Co3RuSb8 (P2/m, no. 10)
functional: r²SCAN
electric field gradient Vzz at Ru: 16.6 ×10²¹ V/m²
η of the EFG at Ru: 0.68
absolute value of eQV_zz/h at the ruthenium nucleus: 184 MHz
Ru NQR frequency ν_NQR (highest line): 51.4 MHz

ScTiIr (Pnma, no. 62), 193Ir Mössbauer effect
functional: r²SCAN
Ir IS vs. Ir metal: 2.72 mm/s